Simulation summary

With r2SCAN, we obtain for Ge2 K2 O7 Pb2 [R-3m, no. 166] a magnetic moment per atom of 0.00 μ_B/atom.
With r2SCAN+rVV10, we obtain for Mg1 Na2 S4 Sn1 [I-4, no. 82] a magnetic moment per atom of 0.00 μ_B/atom.
Calculations on Hf1 Nb4 Ta1 [P2/m, no. 10] with r2SCAN yield a magnetic moment per atom of 0.00 μ_B/atom.
With r2SCAN, we obtain for Be1 Ni2 Si1 [Fm-3m, no. 225] a magnetic moment per atom of 0.00 μ_B/atom.
Calculations on La1 Ni1 Sr2 [P-3m1, no. 164] with r2SCAN yield a magnetic moment per atom of 0.16 μ_B/atom.
With r2SCAN, we obtain for Bi1 In2 Ni3 [P6/mmm, no. 191] a magnetic moment per atom of 0.00 μ_B/atom.
With r2SCAN, we obtain for F5 I1 Nb1 Rb1 [P1, no. 1] a magnetic moment per atom of 0.00 μ_B/atom.
With r2SCAN, we obtain for MgTi5N6 [C2/m] a magnetic moment per atom of 0.00 μ_B/atom.